First-principles data

crystal & symmetry & case & theory & d$_{max}$ from Sb to its first coordination shell [angstrom] & ε$_{zz}$ (z normal to the (010) plane) [%] \\
\hline
Bi2Sb2S3Te3 & Cm & +1% biaxial strain in the (010) plane & PBE+D3(BJ) & 2.747 & -0.572 \\